[PBEsol] ordered PdTe₀.₅S₁.₅ in Pc, no. 7: density = 6.173 g/cm^3, average nearest-neighbor distance = 2.271 Å, a = 7.116 Å, unit-cell parameter b = 5.685 Å, lattice parameter c = 5.808 Å, β (conventional cell) = 91.31 degrees
[LDA] BaSrTi2O6 in Fm-3m: density = 5.822 g/cm^3, average nearest-neighbor distance = 2.113 Å, a = 7.805 Å, mean interatomic distance between strontium and its 12 nearest neighbouring atoms = 2.759 Å, mean interatomic distance between barium and its 12 nearest neighbouring atoms = 2.759 Å
[PBEsol] MgCdSnGeO6 in R3: density = 6.417 g/cm^3, average nearest-neighbor distance = 1.971 Å, a = 5.252 Å, lattice parameter c = 13.78 Å, mean interatomic distance between cadmium and its 3 nearest neighbouring atoms = 2.167 Å, mean interatomic distance between magnesium and its 3 nearest neighbouring atoms = 2.055 Å
[PBE] ordered Sc₀.₅Al₀.₅N in P4̄m2, no. 115: density = 3.296 g/cm^3, average nearest-neighbor distance = 1.982 Å, mean interatomic distance between aluminum and its 4 nearest neighbouring atoms = 1.946 Å, mean interatomic distance between scandium and its 4 nearest neighbouring atoms = 2.088 Å
[PBEsol] YLuHf₄Zr₂ in Pmm2, no. 25: density = 10.38 g/cm^3, average nearest-neighbor distance = 3.125 Å, mean interatomic distance between lutetium and its 12 nearest neighbouring atoms = 3.237 Å, mean interatomic distance between yttrium and its 12 nearest neighbouring atoms = 3.244 Å
[PBE] Sn₄S₅TeSe₂ in Cm, no. 8: density = 4.764 g/cm^3, average nearest-neighbor distance = 2.658 Å, a = 13.15 Å, unit-cell parameter b = 7.694 Å, lattice parameter c = 7.656 Å, β (conventional cell) = 124.0 degrees
[PBEsol] beta-AlGaO₃: density = 4.758 g/cm^3, average nearest-neighbor distance = 1.808 Å, a = 12.11 Å, unit-cell parameter b = 3.000 Å, lattice parameter c = 5.718 Å, β (conventional cell) = 103.5 degrees
[r2SCAN] Y₃NiPd₂Al₃ in P6̄, no. 174: density = 5.915 g/cm^3, average nearest-neighbor distance = 2.730 Å, a = 7.240 Å, lattice parameter c = 3.829 Å, mean interatomic distance between nickel and its 6 nearest neighbouring atoms = 2.815 Å, mean interatomic distance between palladium and its 6 nearest neighbouring atoms = 2.740 Å
[PBE] Y₃SbAs₂ in Immm, no. 71: density = 5.640 g/cm^3, average nearest-neighbor distance = 2.922 Å, a = 4.189 Å, unit-cell parameter b = 5.976 Å, lattice parameter c = 12.66 Å, mean interatomic distance between antimony and its 6 nearest neighbouring atoms = 3.044 Å
[PBE] ZnCdIn₄O₈ in F4̄3m, no. 216: density = 6.525 g/cm^3, average nearest-neighbor distance = 2.158 Å, a = 9.201 Å, mean interatomic distance between zinc and its 4 nearest neighbouring atoms = 2.099 Å, mean interatomic distance between cadmium and its 4 nearest neighbouring atoms = 2.198 Å
[PBE] InAlGa₂O₆ in R3, no. 146: density = 5.961 g/cm^3, average nearest-neighbor distance = 1.956 Å, a = 5.132 Å, lattice parameter c = 13.82 Å, mean interatomic distance between gallium and its 6 nearest neighbouring atoms = 2.050 Å, mean interatomic distance between aluminum and its 6 nearest neighbouring atoms = 1.948 Å
[PBE] Ge₃CSi₁₆ in P1, no. 1: density = 2.869 g/cm^3, average nearest-neighbor distance = 2.261 Å, a = 6.600 Å, unit-cell parameter b = 7.650 Å, lattice parameter c = 8.528 Å, mean interatomic distance between germanium and its 4 nearest neighbouring atoms = 2.413 Å
[PBE+D3(BJ)] Re4S5Se3 in Pm: density = 8.634 g/cm^3, average nearest-neighbor distance = 2.418 Å, a = 5.747 Å, unit-cell parameter b = 3.053 Å, lattice parameter c = 12.52 Å, β (conventional cell) = 90.86 degrees
[PBEsol] Ni₄AgCuSnSb in I4̄m2, no. 119: density = 9.926 g/cm^3, average nearest-neighbor distance = 2.558 Å, a = 5.963 Å, lattice parameter c = 12.17 Å, mean interatomic distance between tin and its 8 nearest neighbouring atoms = 2.647 Å, mean interatomic distance between antimony and its 8 nearest neighbouring atoms = 2.557 Å
[r2SCAN] K₄ZnAsP in R3m, no. 160: density = 2.204 g/cm^3, average nearest-neighbor distance = 2.862 Å, a = 5.683 Å, lattice parameter c = 26.48 Å, mean As NN distance = 2.289 Å, mean P NN distance = 2.192 Å
[PBEsol] HfMoZrTiO8 in P2: density = 5.777 g/cm^3, average nearest-neighbor distance = 1.986 Å, a = 5.556 Å, unit-cell parameter b = 5.560 Å, lattice parameter c = 5.752 Å, β (conventional cell) = 118.8 degrees
[PBEsol] InGaTe2 in I4/mcm: density = 6.405 g/cm^3, average nearest-neighbor distance = 2.826 Å, a = 8.264 Å, lattice parameter c = 6.677 Å, mean interatomic distance between tellurium and its 2 nearest neighbouring atoms = 2.655 Å
[r2SCAN] ZrGe₂Si₃O₁₂ in P1, no. 1: density = 3.383 g/cm^3, average nearest-neighbor distance = 1.662 Å, a = 5.140 Å, unit-cell parameter b = 5.623 Å, lattice parameter c = 8.732 Å, mean interatomic distance between germanium and its 4 nearest neighbouring atoms = 1.742 Å
[PBEsol] YNbO4 in P2/c: density = 5.662 g/cm^3, average nearest-neighbor distance = 1.967 Å, a = 5.090 Å, unit-cell parameter b = 5.394 Å, lattice parameter c = 5.281 Å, β (conventional cell) = 96.11 degrees; vs experiment: YNbO4 (C2/c): density = 5.52 g/cm³
[PBE] Al₃Nb₃N₈ in Pm, no. 6: density = 4.085 g/cm^3, average nearest-neighbor distance = 1.907 Å, a = 8.033 Å, unit-cell parameter b = 3.304 Å, lattice parameter c = 8.128 Å, β (conventional cell) = 117.2 degrees
[PBEsol] AlIn2B3N6 in Cm: density = 4.848 g/cm^3, average nearest-neighbor distance = 1.620 Å, a = 6.230 Å, unit-cell parameter b = 8.290 Å, lattice parameter c = 5.117 Å, β (conventional cell) = 104.8 degrees
[PBEsol] Sn3Si in Imm2: density = 5.196 g/cm^3, average nearest-neighbor distance = 2.604 Å, a = 4.404 Å, unit-cell parameter b = 14.55 Å, lattice parameter c = 7.662 Å, mean interatomic distance between silicon and its 4 nearest neighbouring atoms = 2.615 Å
[LDA] chalcopyrite CuAlSe2 in I-42d: density = 4.958 g/cm^3, average nearest-neighbor distance = 2.375 Å, a = 5.511 Å, lattice parameter c = 10.96 Å, mean interatomic distance between aluminum and its 4 nearest neighbouring atoms = 2.395 Å; vs experiment: density = 4.7 g/cm³ (chalcopyrite), a = 5.61 Å (298 K)
[PBE] ordered Mg₀.₅Zn₀.₅O in Cm, no. 8: density = 4.115 g/cm^3, average nearest-neighbor distance = 1.989 Å, a = 5.699 Å, unit-cell parameter b = 9.870 Å, lattice parameter c = 5.238 Å, β (conventional cell) = 90.00 degrees